Calculated properties

crystal & symmetry & system & functional & remark & per-atom excess energy E$_{exc}$ vs. bulk (0 K) [eV per atom] & energy relative to bulk, normalised to the nominal surface area (T = 0 K) [J/m2] \\
\hline
TaN & P$\bar{6}$m2 & free-standing 1.78 nm thick (10-10) film, asymmetric slab of 14 atomic layers, Ta-terminated top surface & RPBE on rescaled r²SCAN geometries & not checked against measurements & 0.193 & 2.51 \\
WC & P$\bar{6}$m2 & free-standing 0.85 nm diameter [2-1-10] nanowire, wire stoichiometry W$_{8}$C$_{8}$, 16 atoms in the 1D unit cell & DFT-r2SCAN & not checked against measurements; magnetic here, unlike the bulk, perhaps spuriously & 1.281 & 4.19 \\